Within DFT (PBEsol), NaCoRhF6 (#149) (lattice fixed to that of AgCoRhF6) is found to have a maximum spin magnetic moment on a single atom of 2.613 μB and a median of the optical transition energies of 6.820 eV.
Within PET-OMat-S (machine-learned potential), RuPt2Ni2Si5 (P4mm) is found to have a mean atomic volume of 12.9 Å³ per atom.
BaPdPO6 (#149) was studied in TM (remark: doubtful: the average over energy may be far from the value at the Fermi level itself, and can even change the other way), where its electronic density of states near the Fermi level (within about 0.2 eV) equals 0.574 states/eV per atom.
Within DFT (PBEsol), CoPt2Pd2 (#139) (P = 10 GPa) is found to have a dilatation ΔV/V of -3.750 %.
Within DFT (PBEsol), ZrTiPd2Si2 (#160) (+2.4% equibiaxial strain in (11-20), other strain components zero) is found to have a hole effective mass (harmonic mean over directions) of 0.744 m0, a median of the optical transition energies of 2.467 eV, a total energy per atom referenced to zero strain of 20.57 meV/atom and an avg. in-plane stress (+ = tension) of 7.599 GPa.
VWO5 (#15) was studied in HSE06 hybrid DFT, where its electronic density of states near the Fermi level (within about 0.4 eV) equals 0.319 states/eV per atom.
Within DFT-LDA, 6R-TaS2 (#160) (-4.5% equibiaxial strain in (0001), other strain components zero) is found to have a calculated energy band gap of 0.00 eV.
mu-Nb6Co7 (R-3m) (-2% uniaxial strain along [0001]) was studied in DFT (PBEsol), where its calculated energy band gap equals 0.00 eV.
Within r2SCAN meta-GGA, Sc4N2Te3 (Pnma) (+3% uniaxial strain along [100], other dimensions held) is found to have a total energy per atom referenced to zero strain of 6.725 meV/atom and a σ_uniaxial (tensile > 0) of 3.035 GPa.
Within PBEsol+SOC, MnN (I4/mmm) (-2% biaxial strain in the (100) plane) is found to have a net magnetization of 0.00 μB/atom.
Within DFT (PBEsol), BaCaCdP2 (Cmc21) (on the lattice of BaCaZnP2) is found to have an electron effective mass m* of 0.36 m0.
beta-As2Te3 (#166) (under biaxial strain of +1.5% in the (0001) plane) was studied in r²SCAN+D3(BJ), where its calculated minimum direct band gap equals 0.164 eV. In experiments on unstrained As2Te3 (C2/m), the band gap is 1.0 eV (298 K).
Cd2ZnSSe2 (#36) (uniaxial ε_[100] = +2.4%, ε⊥ = 0) was studied in HSE06 hybrid DFT, where its calculated minimum direct band gap equals 1.940 eV, its total energy per atom referenced to zero strain equals 3.406 meV/atom and its σ_uniaxial (tensile > 0) equals 2.010 GPa.
Within DSH, Cd2SeS (#26) is found to have a calculated energy band gap of 2.09 eV.
Within HLE17, BaAs2O6 (C2/c) (+1.5% uniaxial strain along [001]) is found to have a calculated minimum direct band gap of 3.430 eV.
Within HSE06 hybrid DFT, HgAl2Po4 (#82) (under biaxial strain of +3% in the (001) plane) is found to have a calculated energy band gap of 0.80 eV.
RbSbF4 (#5) was studied in HSE06 hybrid DFT, where its calculated minimum direct band gap equals 5.738 eV.
Within r2SCAN meta-GGA, Ni6NAsBi2 (Fm-3m) is found to have a mass density of 9.761 g/cm³, a mean distance to the closest neighbouring atom of 2.129 angstrom, a lattice parameter a of 8.361 angstrom and a mean first-shell distance ⟨R⟩ for the Ni site of 1.863 angstrom.
PdInSn (#160) was studied in SevenNet-0 (machine-learned potential), where its E_f equals -0.28 eV atom⁻¹.
MoCl3 (#221) was studied in r2SCAN meta-GGA, where its electronic density of states near the Fermi level (within about 0.2 eV) equals 1.187 states/eV per atom and its mean carrier speed at the Fermi energy equals 3.562 10⁵ m/s.
Within r2SCAN meta-GGA, NiCu4Ag4 (#139) is found to have an electronic density of states near the Fermi level (within about 0.2 eV) of 0.321 states/eV per atom.
Within r2SCAN meta-GGA, Nb4HgAlC2 (#187) is found to have a mass density of 8.505 g/cm³, a mean distance to the closest neighbouring atom of 2.369 angstrom, a lattice parameter a of 3.163 angstrom, a unit-cell edge length c of 14.04 angstrom and an average distance from the Hg site to its 12 nearest neighbors of 3.095 angstrom.
HfPtAu7 (#44) was studied in DFT-LDA, where its electronic density of states near the Fermi level (within about 0.2 eV) equals 0.500 states/eV per atom.
Zr2FeIr (#123) was studied in DFT (PBEsol), where its νH equals 0.360, its longitudinal sound velocity vl (polycrystalline) equals 4.904 km s⁻¹, its polycrystalline transverse sound velocity equals 2.291 km s⁻¹ and its Debye temperature ΘD from the average sound velocity equals 301.0 K.